DFT results

Calculations on the reaction Ru(CH2CHCH2)2(cod)* → Ru(cyclo[CCH2CH2CHCHCH2CH2CH])(CH2CHCH2)2* + H* on Ru(0001) precovered with 7.5 NH per nm² (1.59 nm² cell, cod: 1,5-cyclooctadiene) with r2SCAN+rVV10//rev-vdW-DF2 (remark: the same calculation in rev-vdW-DF2 missed its lab check on clean surfaces' barriers; the layer has a lower arrangement that the search missed; it binds differently on the clean surface) yield an energy of the transition state less that on the clean surface, both relative to the gas of 1.35 eV. Calculations on the reaction CH3OH* → CH2OH* + H* on Ir(111) precovered with 1.9 acac per nm² (1.61 nm² cell, acac: acetylacetonate) with r2SCAN+rVV10//rev-vdW-DF2 (remark: the same calculation in rev-vdW-DF2 missed its lab check on clean surfaces' barriers; the clean surface's cell may differ in width) yield an energy of the transition state less that on the clean surface, both relative to the gas of -0.15 eV. Calculations on the reaction Mo(acac)3* → Mo(CH3C(O)CC(CH3)O)(acac)2* + H* on Mo(110) precovered with 4.6 CH3 per nm² (1.75 nm² cell, acac: acetylacetonate) with RPBE//rev-vdW-DF2 yield an energy of the transition state less that on the clean surface, both relative to the gas of 4.10 eV. Calculations on SiH3CH3* → SiH2CH3* + H* on Co/Si-terminated CoSi(100) with 1.9 (EtCp) per nm² already adsorbed (1.56 nm² cell) with rev-vdW-DF2 (remark: this method missed its lab check on clean surfaces' barriers; the clean surface's cell may differ in width) yield an energy of the transition state less that on the clean surface, both relative to the gas of 0.00 eV. Calculations on the reaction SiH3CH3* → CH3* + SiH3* on Si-terminated MnP-type RhSi(011) (axes b < a < c) precovered with 4.4 CH2CHCH2 per nm² (1.58 nm² cell) with RPBE//rev-vdW-DF2 (remark: the barrier may be too high, as the path starts above the reactants' lowest state; the layer rearranges into a higher form than its reference, and a lower one may exist; it binds differently on the clean surface) yield an energy of the transition state less that on the clean surface, both relative to the gas of 3.95 eV. With rev-vdW-DF2, we obtain for the reaction Rh(CH2CHCHCH2)(Cp)* → Rh(cyclo[CCHCHCHCH])(CH2CHCHCH2)* + H* on Rh(211) precovered with 7.9 NH per nm² (1.78 nm² cell) (remark: this method missed its lab check on clean surfaces' barriers; it binds differently on the clean surface) an energy of the transition state less that on the clean surface, both relative to the gas of 3.14 eV. With rev-vdW-DF2, we obtain for Cl loss from SiH3Cl* to give SiH3* and Cl* on the Si-terminated (10-12) facet of NbSi2 already carrying 6.5 Br adatoms per nm² (1.53 nm² cell) (remark: this method missed its lab check on clean surfaces' barriers; the surface itself rearranges; only an estimate, as no saddle converged; it binds differently on the clean surface) an energy of the transition state less that on the clean surface, both relative to the gas of 1.43 eV. With optB88-vdW//rev-vdW-DF2, we obtain for the reaction Si3H8* → SiH3SiH2* + SiH3* on Si-terminated Mo3Si(110) precovered with 8.9 Cl per nm² (1.35 nm² cell) (remark: the same calculation in rev-vdW-DF2 missed its lab check on clean surfaces' barriers; the layer rearranges into a higher form than its reference, and a lower one may exist; DFT didn't follow the whole path; it binds differently on the clean surface) an energy of the transition state less that on the clean surface, both relative to the gas of 3.72 eV. With RPBE//rev-vdW-DF2, we obtain for dissociation of adsorbed MoO2Cl2 into MoOCl2* and O* on Si-terminated MoSi2(112) (tetragonal phase) bearing 4.0 N(CH3)2 per nm² (1.24 nm² cell) (remark: the surface itself rearranges) an energy of the transition state less that on the clean surface, both relative to the gas of 1.05 eV. Calculations on the reaction SiH2I2* → SiHI2* + H* on Si-terminated TaSi2(10-12) precovered with 7.9 CH3O per nm² (1.53 nm² cell) with r2SCAN+rVV10//rev-vdW-DF2 (remark: the same calculation in rev-vdW-DF2 missed its lab check on clean surfaces' barriers; the layer has a lower arrangement that the search missed; the surface itself rearranges; counts from the reactant's rearranged layer; the top may be too high, as its layer is in a higher form than the reactant's; the search may have missed a lower arrangement of the layer; may include a further rebuilding of the surface; it binds differently on the clean surface; the clean surface's value is doubtful) yield an energy of the transition state less that on the clean surface, both relative to the gas of 2.30 eV. Calculations on SiCl4* → SiCl3* + Cl* on Ni/Si-terminated NiSi(111) with 0.6 iPr-dad per nm² (1.54 nm² cell, iPr-dad: 1,4-diisopropyl-1,4-diazabutadiene) with RPBE//rev-vdW-DF2 (remark: the saddle is mainly another motion than the bond's breaking; the clean surface's cell may differ in width) yield an energy of the transition state less that on the clean surface, both relative to the gas of -0.09 eV. Calculations on the reaction SiHCl3* → SiHCl2* + Cl* on Si-terminated C54-TiSi2(111) precovered with 3.7 N(CH3)2 per nm² (1.36 nm² cell) with rev-vdW-DF2 (remark: this method missed its lab check on clean surfaces' barriers; the barrier may be too high, as the path starts above the reactants' lowest state; the surface itself rearranges; only an estimate, as no saddle converged; it binds differently on the clean surface) yield an energy of the transition state less that on the clean surface, both relative to the gas of 0.47 eV.